{"formula": "rhombohedral BiScSTe2", "sg": "R3m", "xc": "PET-MAD-S 1.6 (machine-learned potential)", "remark": "doubtful: it includes the strain energy of another functional's geometry", "formation energy [eV/atom]": -1.01}
{"formula": "orthorhombic Pb4SSe2Te", "sg": "Pmm2", "case": "-4.5% equibiaxial strain in (001)", "xc": "rev-vdW-DF2", "longest distance from Pb to its first shell of neighbours [Å]": 4.198, "strain normal to the (001) plane [%]": 8.169}
{"formula": "NaCuS", "sg": "P4/nmm", "case": "+1% biaxial strain in the (001) plane", "xc": "DFT (LDA)", "volume [Å³/atom]": 15.8}
{"formula": "tetragonal InSc2N3", "sg": "I4/mmm", "case": "cell parameters taken from YSc2N3", "xc": "PET-MAD-S 1.6 (machine-learned potential)", "bulk modulus [GPa]": 153}
{"formula": "trigonal InGaSeTe", "sg": "P-3m1", "case": "+1% equibiaxial strain in (0001)", "xc": "PBE+D3(BJ)", "strain normal to the (0001) plane [%]": -0.624}
{"formula": "Cs2LiAsBr6", "sg": "P4/mmm", "xc": "DFT-PBEsol", "volume [Å³/atom]": 31.5}
{"formula": "arsenious sulfide", "case": "free-standing 2D crystal", "xc": "DFT-PBEsol", "lowest optical phonon at the zone centre (negative if imaginary) [cm⁻¹]": 18.71}
{"formula": "Zn2As2O7", "sg": "C2/m", "xc": "DFT-HSE06", "calculated smallest direct gap [eV]": 3.979}
{"formula": "rhombohedral ZrTaW2N4", "sg": "R-3m", "xc": "PET-OMAD-S (machine-learned potential)", "formation energy [eV/atom]": -0.75}
{"formula": "zirconium pentatelluride", "case": "free-standing 2D crystal, in-plane εxx = εyy = +0.75%", "xc": "DFT-PBE", "remark": "doubtful", "work function [eV]": 4.45}
{"formula": "germanium disulphide", "case": "free-standing 2D crystal", "xc": "DFT-PBEsol", "electron affinity [eV]": 4.16}
{"formula": "tetragonal CoCu2Al", "sg": "P4/mmm", "case": "cell parameters taken from RuCu2Al", "xc": "DFT (LDA)", "net magnetic moment [μB/atom]": 0.32}